Compound & System & Functional & Remark & Isotropic part of the ¹¹⁵In hyperfine tensor [MHz] & ¹¹⁵In hyperfine interaction along the principal axis of weakest coupling [MHz] & Principal ¹¹⁵In hyperfine coupling constant of intermediate magnitude [MHz] & Largest-magnitude principal value of the ¹¹⁵In hyperfine tensor [MHz] \\
\hline
amorphous InGaZnO4 (a-InGaZnO4) & In atom (neighbours O at 2.05, 2.07, 2.16 and 2.18 Å; nearest metal Ga at 3.03 Å; 2.17 Å from the defect) at an O vacancy (charge +1; the missing O was bonded to 1 In, 1 Ga and 1 Zn; nearest metals Ga at 1.7 Å, Zn at 2.1 Å, In at 2.2 Å, Zn at 2.8 Å and Zn at 3.0 Å) & r2SCAN & not checked against measurements; a learned potential made the glass; this method's Ga and In couplings were 30 to 70% too small in two measured radicals; the isotropic part lacks core polarization; this form is never the stable one in HSE06 & 337 & 313 & 320 & 379 \\